Computed values

gaseous Cu(OMe)2⁺, triplet, cation of: dimethoxocopper | PBE0-D3(BJ)//ωB97X-D3(BJ) (remark: the singlet is spin-contaminated, so the true gap is probably about twice this; a ground state's spin is unsure) | electronic energy of the singlet state with respect to the triplet state 0.05 eV
gaseous Ti(NMe2)⁺, triplet, cation of: (dimethylamido)titanium | r2SCAN-D4//ωB97X-D3(BJ) (remark: the singlet is spin-contaminated, so the true gap is probably about twice this) | electronic energy of the singlet state with respect to the triplet state 0.46 eV
gaseous Mg(NMe2)⁺, triplet, cation of: (dimethylamido)magnesium | ωB97M-V//ωB97X-D3(BJ) (remark: a ground state's spin is unsure) | electronic energy of the singlet state with respect to the triplet state 0.01 eV
gaseous SCl⁺, triplet, cation of: sulfur monochloride | PBE0-D3(BJ)//ωB97X-D3(BJ) (remark: the singlet is spin-contaminated, so the true gap is probably about twice this) | electronic energy of the singlet state with respect to the triplet state 0.30 eV
gaseous TaH2⁺, triplet, cation of: tantalum dihydride | r2SCAN-D4//ωB97X-D3(BJ) (remark: the singlet is spin-contaminated, so the true gap is probably about twice this) | electronic energy of the singlet state with respect to the triplet state 0.20 eV
gaseous WOBr3⁻, triplet, anion of: tribromooxotungsten | r2SCAN-D4//ωB97X-D3(BJ) (remark: the singlet is spin-contaminated, so the true gap is probably about twice this) | electronic energy of the singlet state with respect to the triplet state 0.17 eV
gaseous MoCl4(OiPr)⁻, triplet, anion of: tetrachloro(isopropoxo)molybdenum | ωB97M-V//ωB97X-D3(BJ) (remark: the singlet is spin-contaminated, so the true gap is probably about twice this) | electronic energy of the singlet state with respect to the triplet state 0.34 eV
gaseous SeI⁺, triplet, cation of: selenium monoiodide | B2GP-PLYP-D3(BJ)//ωB97X-D3(BJ) (remark: the singlet is spin-contaminated, so the true gap is probably about twice this) | electronic energy of the singlet state with respect to the triplet state 0.28 eV
gaseous NiF(dmap), name: (1-dimethylamino-2-propoxo)fluoronickel | PBE0-D3(BJ)//ωB97X-D3(BJ) (remark: the singlet is spin-contaminated, so the true gap may differ much) | electronic energy of the singlet state with respect to the triplet state 0.40 eV
gaseous ReMe4⁺, triplet, cation of: tetramethylrhenium | ωB97M-V//ωB97X-D3(BJ) (remark: the singlet is spin-contaminated, so the true gap is probably about twice this) | electronic energy of the singlet state with respect to the triplet state 0.40 eV
gaseous TaMe2⁺, triplet, cation of: dimethyltantalum | r2SCAN-D4//ωB97X-D3(BJ) (remark: the singlet is spin-contaminated, so the true gap is probably about twice this) | electronic energy of the singlet state with respect to the triplet state 0.14 eV
gaseous PtCl4, name: platinum tetrachloride | ωB97M-V//ωB97X-D3(BJ) (remark: the singlet is spin-contaminated, so the true gap is probably about twice this) | electronic energy of the singlet state with respect to the triplet state 0.11 eV
gaseous Rh(PH3)⁺, triplet, cation of: (phosphine)rhodium | ωB97M-V//ωB97X-D3(BJ) (remark: the singlet is spin-contaminated, so the true gap is probably about twice this) | electronic energy of the singlet state with respect to the triplet state 0.26 eV
gaseous TaO⁻, triplet, anion of: tantalum monoxide | PBE0-D3(BJ)//ωB97X-D3(BJ) (remark: the singlet is spin-contaminated, so the true gap is probably about twice this) | electronic energy of the singlet state with respect to the triplet state 0.29 eV
gaseous Ta(OMe), name: methoxotantalum | ωB97M-V//ωB97X-D3(BJ) (remark: the singlet is spin-contaminated, so the true gap is probably about twice this) | electronic energy of the singlet state with respect to the triplet state 0.37 eV
gaseous Te(NH2)⁺, triplet, cation of: amidotellurium | PBE0-D3(BJ)//ωB97X-D3(BJ) (remark: the singlet is spin-contaminated, so the true gap may differ much; a ground state's spin is unsure) | electronic energy of the singlet state with respect to the triplet state 0.04 eV
gaseous TiI⁺, triplet, cation of: titanium monoiodide | ωB97M-V//ωB97X-D3(BJ) (remark: the singlet is spin-contaminated, so the true gap is probably about twice this) | electronic energy of the singlet state with respect to the triplet state 0.41 eV
gaseous MoCl3(PMe3)2⁻, triplet, anion of: trichlorobis(trimethylphosphine)molybdenum | r2SCAN-D4//ωB97X-D3(BJ) (remark: the singlet is spin-contaminated, so the true gap is probably about twice this) | electronic energy of the singlet state with respect to the triplet state 0.33 eV
gaseous ZrMe2, name: dimethylzirconium | ωB97M-V//ωB97X-D3(BJ) (remark: the singlet is spin-contaminated, so the true gap may differ much; a ground state's spin is unsure) | electronic energy of the singlet state with respect to the triplet state -0.01 eV
gaseous TiEtCl2⁻, triplet, rearranged, anion of: dichloro(ethyl)titanium | PBE0-D3(BJ)//ωB97X-D3(BJ) (remark: the singlet is spin-contaminated, so the true gap is probably about twice this) | electronic energy of the singlet state with respect to the triplet state 0.27 eV
gaseous NbBr4⁻, triplet, anion of: niobium tetrabromide | ωB97M-V//ωB97X-D3(BJ) (remark: the singlet is spin-contaminated, so the true gap is probably about twice this) | electronic energy of the singlet state with respect to the triplet state 0.32 eV
gaseous TiO(OH)⁻, triplet, anion of: hydroxooxotitanium | PBE0-D3(BJ)//ωB97X-D3(BJ) (remark: the singlet is spin-contaminated, so the true gap may differ much; a ground state's spin is unsure) | electronic energy of the singlet state with respect to the triplet state 0.03 eV
gaseous TiH2Cl⁻, triplet, anion of: chlorodihydridotitanium | PBE0-D3(BJ)//ωB97X-D3(BJ) (remark: the singlet is spin-contaminated, so the true gap is probably about twice this) | electronic energy of the singlet state with respect to the triplet state 0.32 eV
gaseous RhMeF2, name: difluoro(methyl)rhodium | ωB97M-V//ωB97X-D3(BJ) (remark: the singlet is spin-contaminated, so the true gap is probably about twice this) | electronic energy of the singlet state with respect to the triplet state 0.35 eV
gaseous Si(NSi2H6)⁻, triplet, anion of: (disilylamido)silicon | PBE0-D3(BJ)//ωB97X-D3(BJ) (remark: the singlet is spin-contaminated, so the true gap is probably about twice this) | electronic energy of the singlet state with respect to the triplet state 0.16 eV
gaseous VI3, name: vanadium triiodide | r2SCAN-D4//ωB97X-D3(BJ) (remark: the singlet is spin-contaminated, so the true gap is probably about twice this) | electronic energy of the singlet state with respect to the triplet state 0.42 eV
gaseous Ga(OH2)⁻, triplet, in loosely held pieces, anion of: aquagallium | ωB97M-V//ωB97X-D3(BJ) (remark: the singlet is spin-contaminated, so the true gap is probably about twice this) | electronic energy of the singlet state with respect to the triplet state 0.15 eV
gaseous RuMe(CO)⁻, triplet, anion of: carbonyl(methyl)ruthenium | PBE0-D3(BJ)//ωB97X-D3(BJ) (remark: a ground state's spin is unsure) | electronic energy of the singlet state with respect to the triplet state 0.20 eV
gaseous WOF⁻, triplet, anion of: fluorooxotungsten | ωB97M-V//ωB97X-D3(BJ) (remark: the singlet is spin-contaminated, so the true gap is probably about twice this; a ground state's spin is unsure) | electronic energy of the singlet state with respect to the triplet state 0.36 eV
gaseous In(NH3)⁻, triplet, in loosely held pieces, anion of: ammineindium | ωB97M-V//ωB97X-D3(BJ) (remark: the singlet is spin-contaminated, so the true gap is probably about twice this) | electronic energy of the singlet state with respect to the triplet state 0.13 eV
gaseous HfCp2H⁻, triplet, anion of: bis(cyclopentadienyl)hydridohafnium | PBE0-D3(BJ)//ωB97X-D3(BJ) (remark: a ground state's spin is unsure; more diffuse functions might bind the anion more) | electronic energy of the singlet state with respect to the triplet state 0.13 eV
gaseous TiCpH, name: (cyclopentadienyl)hydridotitanium | PBE0-D3(BJ)//ωB97X-D3(BJ) (remark: the singlet is spin-contaminated, so the true gap is probably about twice this) | electronic energy of the singlet state with respect to the triplet state 0.33 eV